Computed values

Crystal; Case; Theory; Remark; Result
CH2CHCCH_ads on rhodium (100); -; optB88-vdW//rev-vdW-DF2; the same calculation in rev-vdW-DF2 missed its lab check; "adsorption energy (negative if bound) -3.92 eV; formation energy (against CH4(g) and H2(g)) 2.87 eV"
MoF6 on F/Mo(321) at an F precoverage of 10.8 atoms/nm²; surface cell area 1.11 nm²; r2SCAN+rVV10//rev-vdW-DF2; "the same calculation in rev-vdW-DF2 missed its lab check on clean surfaces; it may split as it lands"; adsorption energy (negative if bound) -1.50 eV